Simulation summary

r²SCAN+rVV10 gives tetragonal TaAs(001)/B1 NdTe(100) (remark: the work of separation and contact potential missed their lab checks) a work of separation per unit area of 1.18 J/m2 and a contact potential difference Φ(film) − Φ(substrate) of 1.20 eV.

r²SCAN+rVV10 gives I41md NbAs(001) on P63/mmc Os(0001) (remark: the work of separation and contact potential missed their lab checks) a work of separation per unit area of 3.47 J/m2 and a contact potential difference Φ(film) − Φ(substrate) of -1.02 eV.

r²SCAN+rVV10 predicts that cubic ScN(100)/cubic Si(111) has a work of separation per unit area of 1.84 J/m2.

r²SCAN+rVV10 predicts that P63/mmc AuSn(10-11) on Fm-3m MnO(100) (remark: this method failed a lab check: work of separation) has a work of separation per unit area of 0.87 J/m2.

r²SCAN+rVV10 predicts that TiN(001) deposited on AlPO4(10−12) (remark: this method failed a lab check: a work of adhesion's change between two substrates) has an interface separation energy of 0.54 J/m2, an adhesion work (no more than twice the surface energy of the metal) of 0.54 J/m2 and an equilibrium contact angle of 134 °.

r²SCAN+rVV10 gives tetragonal NbP(001)/orthorhombic Ru4Si3(001) (remark: the work of separation and contact potential missed their lab checks) a work of separation per unit area of 3.13 J/m2 and a contact potential difference Φ(film) − Φ(substrate) of 0.05 eV.

r²SCAN+rVV10 gives orthorhombic InGaN2(010) [wurtzite (10-10)]/trigonal GeO2(10-10) a work of separation per unit area of 1.89 J/m2 and an interface dipole (ID) of -0.88 eV.

r²SCAN+rVV10 gives hexagonal Tm(10-10)/tetragonal SrMoO4(001) (remark: this method failed a lab check: work of separation) a work of separation per unit area of 2.44 J/m2.